| crystal | symmetry | case | functional | remark | relaxed ΔW<sub>sep</sub> per Mn atom (bulk-to-surface E<sub>seg</sub>, negative if embrittling) [eV] | relative change in relaxed work of separation with respect to the pure crystal [%] | energy per unit cross-sectional area to cleave into two relaxed surfaces [J/m2] |
|---|---|---|---|---|---|---|---|
| tetragonal moly disilicide | No. 139 | cleavage through a sheet of Mn on Mo sites in the (001) plane, C11b structure, 2.44 Mn per nm² or 1 per 4 primitive cells of the plane, charge-neutral cell, cleaved between atomic planes 1.33 Å apart, Si-terminated on both sides | r²SCAN | not checked against measurements | -0.61 | -4.9 | 4.69 |